First-principles data

1. HAlO2 [Pmn2_1]: DFT (PBE) (remark: doubtful) minimum distance from O to its nearest neighbors 1.039 angstrom, maximum distance from O to its first-shell neighbors 1.514 angstrom
2. ordered W0.5Mo0.5O3 [Pc]: r2SCAN meta-GGA minimum distance from O to its nearest neighbors 1.731 angstrom, maximum distance from O to its first-shell neighbors 1.915 angstrom
3. ReWO6 [P4/mmm], -2.4% isotropic strain within the (001) plane: DFT (PBE) (remark: doubtful) minimum distance from O to its nearest neighbors 1.854 angstrom
4. ordered Li4Sr0.5Ca0.5B2O6 [P2/m]: DFT (PBE) minimum distance from O to its nearest neighbors 1.388 angstrom, maximum distance from O to its first-shell neighbors 1.406 angstrom
5. ordered Cd0.25Mg0.75O [Cm]: DFT (PBE) minimum distance from O to its nearest neighbors 1.962 angstrom, maximum distance from O to its first-shell neighbors 2.211 angstrom
6. GaInO3 [Cm]: DFT (PBEsol) minimum distance from O to its nearest neighbors 1.872 angstrom, maximum distance from O to its first-shell neighbors 2.187 angstrom